Compound; Space group; System; Theory; Remark; Result
beta-Si3N4; P63/m; Ti on Si's site, charge -2, spin 1, about Cs symmetry; PBEsol on HSE06 geometries; -; "net spin on all the N atoms 0.39 electrons; net spin on all the Si atoms 0.34 electrons; net spin on all the Ti atoms 1.27 electrons"
rutile SnO₂; -; oxygen-site nitrogen (N_O), charge +3, spin 1, about C1 symmetry; PBEsol on HSE06 geometries; this charge is never the stable one; "net spin on all the N atoms 1.12 electrons; net spin on all the O atoms 0.81 electrons; net spin on all the Sn atoms 0.08 electrons"
sinoite (Si₂N₂O); -; silicon-site vacancy (V_Si), charge -1, spin 1/2, about C1 symmetry; DD-PBE0 on HSE06 geometries; this charge is never the stable one; "net spin on all the N atoms 0.90 electrons; net spin on all the O atoms 0.09 electrons; net spin on all the Si atoms 0.01 electrons"
Si; -; nitrogen–vacancy defect pair (N_Si–V_Si), charge 0, spin 1/2, about Cs symmetry; DD-PBE0 on HSE06 geometries; -; "net spin on all the N atoms 0.01 electrons; net spin on all the Si atoms 0.99 electrons"
C-type Y₂O₃; -; oxygen-site nitrogen (N_O), charge 0, spin 1/2, about C1 symmetry; HSE06; -; "net spin on all the N atoms 0.86 electrons; net spin on all the O atoms 0.10 electrons; net spin on all the Y atoms 0.03 electrons"
quartz (SiO₂); P3₂21, #154; nitrogen–phosphorus defect pair (N_O–P_Si), charge -1, spin 1/2, about C1 symmetry; DD-PBE0 on HSE06 geometries; this charge is never the stable one; "net spin on all the N atoms 0.04 electrons; net spin on all the O atoms 0.44 electrons; net spin on all the P atoms 0.50 electrons; net spin on all the Si atoms 0.01 electrons"
monoclinic ZrO₂; P2₁/c, #14; nitrogen interstitial (Nᵢ), charge 0, spin 1/2, about C1 symmetry; HSE06; this charge is never the stable one; "net spin on all the N atoms 0.70 electrons; net spin on all the O atoms 0.31 electrons; net spin on all the Zr atoms -0.01 electrons"
ZnO; -; oxygen-site nitrogen (N_O), charge +1, spin 1, about C1 symmetry; HSE06; this charge is never the stable one; "net spin on all the N atoms 1.43 electrons; net spin on all the O atoms 0.40 electrons; net spin on all the Zn atoms 0.17 electrons"
anatase TiO₂; I4₁/amd, #141; oxygen-site nitrogen (N_O), charge +2, spin 1/2, about Cs symmetry; PBEsol on HSE06 geometries; this charge is never the stable one; "net spin on all the N atoms 0.64 electrons; net spin on all the O atoms 0.36 electrons; net spin on all the Ti atoms 0.00 electrons"